First-principles data

r2SCAN meta-GGA gives Ce₂PdSi₃ (space group P6/mmm) a mean Bader basin volume V_Bader of Ce of 21.1 Å³, a mean Bader basin volume V_Bader of Pd of 22.9 Å³ and a mean Bader basin volume V_Bader of Si of 20.3 Å³.

r²SCAN+rVV10 predicts that TlGa₂UBr₈ (space group P2/m) has an energy above the convex hull of 187 meV/atom, a cohesive energy per atom of 3.20 eV per atom, a ρ of 4.69 g/cm³ and a formation enthalpy with spin-orbit coupling of -1.001 eV per atom.

r²SCAN+rVV10 gives HgSiPH (space group P3m1) an electric field gradient Vzz at Si of -3.02 ×10²¹ V/m², a ηQ(Si) of 0.00, an electric field gradient Vzz at P of -5.30 ×10²¹ V/m², a ηQ(P) of 0.00, an electric field gradient Vzz at H of 1.27 ×10²¹ V/m² and a ηQ(H) of 0.00.

r2SCAN meta-GGA predicts that Hf₂ZrMo (space group P4/mmm) has a bulk resistivity times mean free path along the axis where the product is largest of 13.8 ×10⁻¹⁶ Ω m².